First-principles data

| Compound | Symmetry | Case | Method | Remark | Ionization potential [eV] |
|---|---|---|---|---|---|
| Hf₃S₃Se₂Te | No. 146 | 2D slab, N = 2 layers | rVV10 | doubtful | 5.48 |
| CaMgP₂Se₆ | No. 146 | 2D slab, 1-layer | vdW-DF-cx | - | 6.21 |
| Mn2HfWO8 | Cmmm | (010) surface, 3.5 Å film | r2SCAN | not the ground state | 7.38 |
| ScSbSe3 | P21/m | sheet, 1 layer | HSE06+D3 | - | 5.69 |